Simulation summary

* gas-phase reaction Hf(N(CH3)2)4 + SiH3NHSiH3 → Hf(N(SiH3)2)(N(CH3)2)3 + HN(CH3)2, second reactant: a molecular model of an imide bridge; surface modeled: silicon nitride: ωB97M-V//ωB97X-D3(BJ) κ_Eck at 100 °C for the highest-lying TS 1, κ_Eck at 200 °C for the highest-lying TS 1, κ_Eck at 300 °C for the highest-lying TS 1, κ_Eck at 400 °C for the highest-lying TS 1
* the gas-phase ligand exchange SiCl(CH3)3 + AlCl3 → SiCl2(CH3)2 + Al(CH3)Cl2: ωB97M-V//ωB97X-D3(BJ) κ_Eck at 100 °C for the highest-lying TS 1, κ_Eck at 200 °C for the highest-lying TS 1, κ_Eck at 300 °C for the highest-lying TS 1, κ_Eck at 400 °C for the highest-lying TS 1
* gas-phase reaction WF6 + SiCl(OSiH3)3 → WClF5 + SiF(OSiH3)3, second reactant: a molecular model of a chloride; surface modeled: silica: ωB97M-V//ωB97X-D3(BJ) κ_Eck at 100 °C for the highest-lying TS 1, κ_Eck at 200 °C for the highest-lying TS 1, κ_Eck at 300 °C for the highest-lying TS 1, κ_Eck at 400 °C for the highest-lying TS 1
* the gas-phase protolysis Rh(cod)Cp + HCOOH → Rh(HCOO)(cod) + CpH, cod: 1,5-cyclooctadiene: ωB97M-V//ωB97X-D3(BJ) κ_Eck at 100 °C for the highest-lying TS 4.5, κ_Eck at 200 °C for the highest-lying TS 2.5, κ_Eck at 300 °C for the highest-lying TS 1.8, κ_Eck at 400 °C for the highest-lying TS 1.6
* the gas-phase reaction WCl5 + Si(OH)2(OSiH3)2 → W(OSi(OH)(OSiH3)2)Cl4 + HCl, second reactant: a molecular model of a geminal silanol; surface modeled: silica: ωB97M-V//ωB97X-D3(BJ) κ_Eck at 100 °C for the highest-lying TS 1, κ_Eck at 200 °C for the highest-lying TS 1, κ_Eck at 300 °C for the highest-lying TS 1, κ_Eck at 400 °C for the highest-lying TS 1
* gas-phase abstraction reaction of MoCl₅ with CH₃ to give MoCl₄ and CH₃Cl: ωB97M-V//ωB97X-D3(BJ) κ_Eck at 100 °C for the highest-lying TS 1, κ_Eck at 200 °C for the highest-lying TS 1, κ_Eck at 300 °C for the highest-lying TS 1, κ_Eck at 400 °C for the highest-lying TS 1
* reaction SiHCl₃(g) + SiH₂Cl₂(g) → SiHCl₂SiHCl₂(g) + HCl(g): ωB97M-V//ωB97X-D3(BJ) κ_Eck at 100 °C for the highest-lying TS 2.2, κ_Eck at 200 °C for the highest-lying TS 1.6, κ_Eck at 300 °C for the highest-lying TS 1.4, κ_Eck at 400 °C for the highest-lying TS 1.2
* the gas-phase ligand exchange BCl3 + AlI3 → BCl2I + AlClI2: ωB97M-V//ωB97X-D3(BJ) κ_Eck at 100 °C for the highest-lying TS 1, κ_Eck at 200 °C for the highest-lying TS 1, κ_Eck at 300 °C for the highest-lying TS 1, κ_Eck at 400 °C for the highest-lying TS 1
* the gas-phase silylation GeCl4 + Si2H6 → GeCl3SiH3 + SiH3Cl: ωB97M-V//ωB97X-D3(BJ) κ_Eck at 100 °C for the highest-lying TS 1, κ_Eck at 200 °C for the highest-lying TS 1, κ_Eck at 300 °C for the highest-lying TS 1, κ_Eck at 400 °C for the highest-lying TS 1